Sr3SnGe5P6 (space group Cm) by r2SCAN → heat of formation -0.5 eV per atom
Ga3V2Ti (space group Cmmm) by HSE06 → frequency of the lowest Γ-point optical mode (negative values denote imaginary frequencies) 178.9 cm-1
Mg2CaS3 (space group C2/m) by LDA → hole effective mass mh* harmonically averaged over directions 0.551 m_e
Zn2Hg2CdS5 (space group R3m) by HSE06 → computed bandgap 1.3 eV
BiZr2As (space group R-3m) by HSE06 → cell volume per atom 23 A^3/atom
CaRb2Se2O8 (space group R-3m), cell parameters taken from Rb2PbSe2O8 by PBEsol → elastic stiffness coefficient c33 54.43 GPa, elastic stiffness coefficient c44 14.17 GPa, ν_VRH 0.293, longitudinal acoustic velocity (polycrystalline average) 3.588 km/s, S-wave velocity of the polycrystalline material 1.940 km/s, ΘD (elastic) 254.7 K
C10H8BrN3O2 (space group P21/m) by TPSSh → computed min. direct gap 3.167 eV
CoTi2 (space group I4/mcm) by LDA (remark: doubtful: it includes the strain energy of another functional's geometry) → heat of formation -0.3 eV per atom
RuYF6 (space group R-3m) by PBEsol → near-Fermi-level density of states (DOS, window half-width ≈ 0.2 eV) 0.862 states/eV per atom, spin polarisation in the vicinity of the Fermi level -99.81 %, maximum local spin moment 0.679 Bohr magnetons
Sn3TiSe8, 2D sheet by HSE06 → a-axis lattice constant 3.758 angstrom, lattice constant b 13.12 angstrom, average nearest-neighbor distance 2.646 angstrom, vertical distance between the top and bottom atoms 3.161 angstrom, shortest center-to-vertex distance in the Ti coordination polyhedron 2.589 angstrom, distance from Ti to its farthest first-shell neighbor 2.599 angstrom
Al5Pd3Ru3Ge (space group Cmm2) by PET-OMAD-S (machine-learned potential) → heat of formation -0.8 eV per atom
NiHgC4N4S4 (space group I-4) by MS-B86bl → maximum local spin moment 1.620 Bohr magnetons
GaAg3 (space group Pm-3m) by PBEsol → elastic stiffness coefficient c44 45.93 GPa, ν_VRH 0.388, longitudinal acoustic velocity (polycrystalline average) 3.834 km/s, S-wave velocity of the polycrystalline material 1.643 km/s, ΘD (elastic) 217.6 K
VNb3S8 (space group P-6m2) by SCAN+rVV10 (remark: doubtful: a missing or small moment may come from starting with too little spin, or none) → near-Fermi-level density of states (DOS, window half-width ≈ 0.4 eV) 0.577 states/eV per atom, spin polarisation in the vicinity of the Fermi level 1.58 %
Pb2HgSnTe4 (space group R3m) by HSE06 → computed bandgap 0.0 eV
Ir3SmB (space group Pm-3m) by r2SCAN → bulk modulus 222 GPa
SeO2 (space group C2/c) by rMS-RPBEl → electron effective mass m* 0.69 m_e
Pb7In2 (space group P-31m) by WC → computed bandgap 0.0 eV
RuNb3 (space group Pm-3n), uniaxial [111] strain of +0.5% by HSE06 → cell volume per atom 17 A^3/atom
RuPbO3 (space group P21/m) by LDA (remark: doubtful) → hole effective mass mh* harmonically averaged over directions 1.713 m_e
CoPdRhZr (space group Pmmm) by OFR2 → heat of formation -0.5 eV per atom
sulfur trioxide (space group P21/c) by r2SCAN+D4 → hole effective mass mh* harmonically averaged over directions 3.444 m_e, optical transition energy (median) 11.62 eV
Sn2PdNi2 (space group P3m1), biaxial ε∥ = +1.5%, (0001) plane by SCAN → near-Fermi-level density of states (DOS, window half-width ≈ 0.2 eV) 0.436 states/eV per atom
Ir7Nb5 (space group Pmm2), biaxial ε∥ = +1.2%, (001) plane by PET-OMat-S (machine-learned potential) → E_strained − E_unstrained 6.199 meV/atom, average in-plane normal stress (+ tensile, − compressive) 5.046 GPa